According to RPBE//rev-vdW-DF2, the reaction AlH(Me-amd)* → Al(Me-amd)* + H* on Ru(0001) (Me-amd: N,N'-dimethylacetamidinate) (remark: the top lies below the separated reactants or products) has a forward barrier E_a,fwd, referenced to the adsorbed reactant of 0.07 eV.